Computed values

formula, space group, case, method, computed band gap [eV]
scheelite strontium tungsten oxide, -, -1.5% [110] uniaxial strain, HISS, 6.84
Sc2ZrN3, Immm, -, BEEF-vdW, 0.00
Y2HfTi3Ir4, C222, -1.6% [100] uniaxial strain, HSE06, 0.00
ordered Hf0.75Zr1.25Al, Cm, -, HISS, 0.00